Calculated properties

| formula | symmetry | case | lab value | theory | result |
|---|---|---|---|---|---|
| NiVF | R3m | - | - | DFT (PBE) | lattice parameter along the a axis 2.620 Å; lattice parameter c 17.53 Å; density 6.149 g/cm3; average nearest-neighbor distance 2.202 Å; minimum distance from Ni to its nearest neighbors 2.437 Å; largest Ni–ligand distance in the first coordination shell 2.620 Å |
| wurtzite cadmium(II) selenide | P6_3mc | +0.8% equibiaxial strain in (11-20) | unstrained CdSe (P63mc): density = 5.66 g/cm³; unstrained CdSe (wurtzite, P63mc): a = 4.299, c = 7.01 Å (298 K) | DFT (PBEsol) | lattice parameter along the a axis 4.325 Å; lattice parameter c 7.087 Å; density 5.585 g/cm3; average nearest-neighbor distance 2.641 Å; minimum distance from Cd to its nearest neighbors 2.641 Å; largest Cd–ligand distance in the first coordination shell 2.650 Å |
| AuCo2BiO4 | C2/m | -3% biaxial strain in the (001) plane | - | DFT (PBEsol) | lattice parameter along the a axis 12.79 Å; lattice parameter b 2.865 Å; lattice parameter c 5.061 Å; density 10.57 g/cm3; average nearest-neighbor distance 1.992 Å; minimum distance from Bi to its nearest neighbors 2.281 Å |
| ordered In0.5Ga0.5As0.5Sb0.5 | R3m | under an applied pressure of 4 GPa | - | DFT (PBE) | lattice parameter along the a axis 4.282 Å; lattice parameter c 20.97 Å; density 5.705 g/cm3; average nearest-neighbor distance 2.531 Å; minimum distance from In to its nearest neighbors 2.623 Å; largest In–ligand distance in the first coordination shell 2.796 Å |
| Rb2SnGeI6 | P4/mmm | - | - | DFT (PBEsol) | lattice parameter along the a axis 6.003 Å; lattice parameter c 11.97 Å; density 4.325 g/cm3; average nearest-neighbor distance 3.191 Å |
| Sn3MnHf5 | P6_3/mcm | - | - | DFT (PBE) | lattice parameter along the a axis 8.637 Å; lattice parameter c 5.783 Å |
| Al2Ga3InN6 | Cm | - | - | DFT (r2SCAN) | lattice parameter along the a axis 16.81 Å; lattice parameter b 3.208 Å; lattice parameter c 5.210 Å; density 5.463 g/cm3; average nearest-neighbor distance 1.928 Å; β (conventional cell) 90.09 degrees |
| millerite (NiS) | R3m | - | a = 9.59, c = 3.15 Å (B13 millerite), density = 5.5 g/cm³ (millerite, given as specific gravity) | DFT (PBEsol) | lattice parameter along the a axis 9.414 Å; lattice parameter c 3.093 Å; density 5.713 g/cm3; average nearest-neighbor distance 2.212 Å; minimum distance from Ni to its nearest neighbors 2.212 Å; largest Ni–ligand distance in the first coordination shell 2.489 Å |
| lanthanum hexaboride (LaB6) | Pm-3m | - | a = 4.15 Å (D2_1 (CaB6 type)), density = 4.71 g/cm³ (cubic, theoretical density) | DFT (r2SCAN) | lattice parameter along the a axis 4.152 Å; density 4.727 g/cm3; average nearest-neighbor distance 1.859 Å; minimum distance from La to its nearest neighbors 3.051 Å; largest La–ligand distance in the first coordination shell 3.051 Å |
| anti-CdCl2-type Cs2O | R-3m | - | a = 4.256, c = 18.99 Å (anti-CdCl2 type, single crystal, single-crystal X-ray diffraction), density = 4.65 g/cm³ (hexagonal, 298 K) | DFT (PBEsol) | lattice parameter along the a axis 4.125 Å; lattice parameter c 20.65 Å; density 4.614 g/cm3; average nearest-neighbor distance 2.821 Å; minimum distance from Cs to its nearest neighbors 2.821 Å; largest Cs–ligand distance in the first coordination shell 2.821 Å |
| ordered Hf0.5Ti0.5GeSi | F222 | - | - | DFT (PBEsol) | lattice parameter along the a axis 4.990 Å; lattice parameter b 8.542 Å; lattice parameter c 8.831 Å; density 7.549 g/cm3; average nearest-neighbor distance 2.624 Å |
| AlInO3 | R32 | uniaxial strain ε = +0.75% along [1-100] | - | DFT (PBEsol) | lattice parameter along the a axis 5.218 Å; lattice parameter c 13.59 Å; density 5.936 g/cm3; average nearest-neighbor distance 1.971 Å; minimum distance from O to its nearest neighbors 1.920 Å; largest O–ligand distance in the first coordination shell 2.084 Å |